Calculated properties

monoclinic CsIn2GaTh3Te3 (Cm) by r2SCAN+rVV10 -> E_form -1.0 eV/atom